rev-vdW-DF2 gives SiF<sub>2</sub>I<sub>2</sub> on tetragonal WSi<sub>2</sub>(112) with Si termination a maximum F–Si bond distance in the adsorbate of 1.60 Å and a d(Si–I) in the adsorbate of 2.44 Å.
r2SCAN+rVV10 gives c-CeO<sub>2</sub>(110) (fluorite, Fm-3m, free-standing slab, 8 cation layers) (surface peroxide formed by adding 2 O to each face of the 42 Å² cell) (remark: not checked against measurements) a surface energy (mean of both faces, relative to the crystal and free O2 at 0 K) of 1.60 J/m², an energy relative to the bulk cubic (fluorite, Fm-3m) phase and free O2 at 0 K of 521.4 meV per cation, an adsorption energy per O atom as peroxide, relative to the bare film and O<sub>2</sub> (negative if favorable) of 0.221 eV, a magnitude of the vacuum potential step across the slab of 0.00 eV and an IP − IP_bare (each from the bulk valence band edge and averaged over both faces) of 1.28 eV.